Simulation summary

Task: estimate the r2SCAN+U+rVV10 result for Rb₂MnPdBr₆ [Fm3̄m, No. 225].
Answer: electron density of states mass 0.53 m_e, effective density of conduction states at 300 K 9.8e+18 per cm³, distance to the next conduction band of its spin 1.66 eV, distance to the conduction bottom of the other spin 3.21 eV, hole mass 1.4 m_e and hole density of states mass 5.1 m_e

Task: estimate the DFT (r2SCAN) result for MgTeO₄ [P2₁/c, No. 14].
Answer: electron density of states mass 0.45 m_e, effective density of conduction states at 300 K 7.5e+18 per cm³, distance to the next conduction band 3.02 eV, hole mass 2.0 m_e, hole density of states mass 2.0 m_e and effective density of valence states at 300 K 6.9e+19 per cm³

Task: estimate the DFT (r2SCAN) result for YZnPO [P4/nmm, No. 129].
Answer: electron density of states mass 0.38 m_e, effective density of conduction states at 300 K 5.9e+18 per cm³, distance to the next conduction band 0.08 eV, hole mass 0.47 m_e, hole density of states mass 2.6 m_e and effective density of valence states at 300 K 1e+20 per cm³

Q: What does DFT (r2SCAN) give for RhSnF6 [P-1]?
A: The electron density of states mass is 2.6 m_e, the effective density of conduction states at 300 K is 1e+20 per cm³, the distance to the next conduction band of its spin is 2.75 eV, the distance to the conduction bottom of the other spin is 0.48 eV, the hole mass is 5.2 m_e and the hole density of states mass is 3.5 m_e.

Task: estimate the r2SCAN+rVV10 result for C₂H₆BaN₈O₄ [C2/c, No. 15].
Answer: electron density of states mass 6.8 m_e, effective density of conduction states at 300 K 4.4e+20 per cm³, distance to the next conduction band 0.08 eV, hole mass 5.7 m_e, hole density of states mass 7.0 m_e and effective density of valence states at 300 K 4.7e+20 per cm³

Task: estimate the r2SCAN+U result for Na2BaFeV2O8 [C2/m].
Answer: electron density of states mass 2.6 m_e, effective density of conduction states at 300 K 1e+20 per cm³, distance to the next conduction band of its spin 0.17 eV, distance to the conduction bottom of the other spin 0.20 eV, hole mass 3.5 m_e and hole density of states mass 2.2 m_e

Task: estimate the r2SCAN+U result for Ca2FeMoO6 [C2/m].
Answer: electron density of states mass 1.6 m_e, effective density of conduction states at 300 K 5.3e+19 per cm³, distance to the next conduction band of its spin 0.11 eV, hole mass 4.2 m_e, hole density of states mass 12 m_e and effective density of valence states at 300 K 9.9e+20 per cm³

Q: What does DFT (r2SCAN) give for Cs₂Hg(CO₃)₂ [C2/m, No. 12]?
A: The electron density of states mass is 1.6 m_e, the effective density of conduction states at 300 K is 5e+19 per cm³, the distance to the next conduction band is 2.64 eV, the hole mass is 1.7 m_e, the hole density of states mass is 6.7 m_e and the effective density of valence states at 300 K is 4.3e+20 per cm³.

Task: estimate the DFT (r2SCAN) result for Sr₃CuPtO₆ [C2/c, No. 15].
Answer: electron density of states mass 22 m_e, effective density of conduction states at 300 K 2.7e+21 per cm³, distance to the next conduction band of its spin 0.00 eV, hole mass 4.6 m_e, hole density of states mass 8.5 m_e and effective density of valence states at 300 K 6.2e+20 per cm³

Q: What does r2SCAN+U give for Cr₂Am(P₂O₇)₂ [P1̄, No. 2]?
A: The electron density of states mass is 9.0 m_e, the effective density of conduction states at 300 K is 6.8e+20 per cm³, the distance to the next conduction band of its spin is 0.00 eV, the hole density of states mass is 25 m_e, the effective density of valence states at 300 K is 3.1e+21 per cm³ and the distance to the next valence band of its spin is 0.10 eV.

Q: What does r2SCAN+rVV10 give for Rb₂As₂P [Fmmm, No. 69]?
A: The electron density of states mass is 1.1 m_e, the effective density of conduction states at 300 K is 2.9e+19 per cm³, the distance to the next conduction band is 0.27 eV, the hole mass is 0.68 m_e, the hole density of states mass is 0.71 m_e and the effective density of valence states at 300 K is 1.5e+19 per cm³.

Task: estimate the r2SCAN+rVV10 result for Ba2ZnCoO2Te2 [P3m1].
Answer: electron density of states mass 5.0 m_e, effective density of conduction states at 300 K 2.8e+20 per cm³, distance to the next conduction band of its spin 0.32 eV, hole mass 3.0 m_e, hole density of states mass 3.9 m_e and effective density of valence states at 300 K 1.9e+20 per cm³

Task: estimate the r2SCAN+rVV10 result for Rb₃Sm₂HoTe₆ [C2/m, No. 12].
Answer: electron density of states mass 1.3 m_e, effective density of conduction states at 300 K 3.8e+19 per cm³, distance to the next conduction band 0.22 eV, hole mass 0.53 m_e, hole density of states mass 1.0 m_e and effective density of valence states at 300 K 2.7e+19 per cm³

Task: estimate the r2SCAN+rVV10 result for BaAgPuSe3 [Cmcm].
Answer: electron density of states mass 5.4 m_e, effective density of conduction states at 300 K 3.2e+20 per cm³, distance to the next conduction band of its spin 0.00 eV, distance to the conduction bottom of the other spin 0.78 eV, hole mass 0.89 m_e and hole density of states mass 0.60 m_e

Task: estimate the r2SCAN+U result for NiFe(PO₄)₂ [R3, No. 146].
Answer: electron density of states mass 2.7 m_e, effective density of conduction states at 300 K 1.1e+20 per cm³, distance to the next conduction band of its spin 0.28 eV, hole mass 17 m_e, hole density of states mass 10 m_e and effective density of valence states at 300 K 8.2e+20 per cm³

Task: estimate the r2SCAN+U result for CsAg₂CeCl₆ [R3̄, No. 148].
Answer: electron density of states mass 34 m_e, effective density of conduction states at 300 K 5e+21 per cm³, distance to the next conduction band of its spin 0.00 eV, distance to the conduction bottom of the other spin 0.83 eV, hole density of states mass 23 m_e and effective density of valence states at 300 K 2.7e+21 per cm³